{"compound": "NaPbVCl6", "space_group": "#149", "method": "HSE06", "computed smallest direct band-gap energy E_g,dir [eV]": 2.86, "computed fundamental gap including spin–orbit effects [eV]": 2.84}